Computed values

Co₃Cu₃Sn₂ (space group Pmmm, no. 47); WC (remark: doubtful: it includes the strain energy of another functional's geometry); E_f: 0.14 eV per atom
Ag₂Co₂Cu₃ (space group I4mm, no. 107); PET-OMat-S (machine-learned potential); E_f: 0.24 eV per atom
PtSSe₇Sn₃ (space group Cm, no. 8); r2SCAN+SOC (remark: doubtful: it includes the strain energy of another functional's geometry); E_f: -0.43 eV per atom
AlCoFeGaNi₂Ti₂ (space group Pmm2, no. 25); SevenNet-0 (machine-learned potential); E_f: -0.60 eV per atom
Ta3Co3Cu4 (space group P3m1); DFT (PBEsol); E_f: 0.29 eV per atom
InRuScTa (space group P4mm, no. 99); SCAN; E_f: -0.42 eV per atom
Br₆CrCs₂In (space group Fm3̄m, no. 225); PET-OMat-S (machine-learned potential) (remark: not the ground state); E_f: -1.35 eV per atom
Al₃IrMo₃Pt (space group P3, no. 143), P3 atomic arrangement with 58% mixed pairs; mBEEF (remark: doubtful: it includes the strain energy of another functional's geometry); E_f: -0.33 eV per atom